Simulation summary

Within r2SCAN+rVV10 on r2SCAN geometries, one impact of a neutral 50 eV Ar atom on bare alpha-Al2O3(0001) (incident along the normal, aimed at a point 0.1 Å from the highest Al atom, on a line that passes 0.10 Å from Al at the top and 1.61 Å from O 0.1 Å below the top, slab at 0 K, at the moment of the greatest force on the projectile) (remark: not checked against measurements; one trajectory, not a mean) is found to have a PE vs. resting slab + distant projectile of 23.62 eV.
Within PBEsol on r2SCAN geometries, one impact of a neutral 15 eV Ar atom on bare MgO(100) (incident along the normal, aimed at a point 0.1 Å from the highest Mg atom, on a line that passes 0.10 Å from Mg at the top and 0.09 Å from O 2.1 Å below the top, slab at 0 K, at the moment of the greatest force on the projectile) (remark: not checked against measurements; one trajectory, not a mean) is found to have a PE vs. resting slab + distant projectile of 7.07 eV.
Within RPBE on r2SCAN geometries, one impact of a neutral 25 eV F atom on free h-BN monolayer in vacuum (incident along the normal, on a line that passes 0.71 Å from B at the top and 0.73 Å from N at the top, slab at 0 K, at the moment of the greatest force on the projectile) (remark: not checked against measurements; one trajectory, not a mean) is found to have a PE vs. resting slab + distant projectile of 12.36 eV.
Within RPBE on r2SCAN geometries, one impact of a neutral 25 eV He atom on bare W(100) surface (incident along the normal, on a line that passes 0.90 Å from W at the top and 1.31 Å from W 1.5 Å below the top, slab at 0 K, at the moment of the greatest force on the projectile) (remark: not checked against measurements; one trajectory, not a mean) is found to have a PE vs. resting slab + distant projectile of 20.37 eV.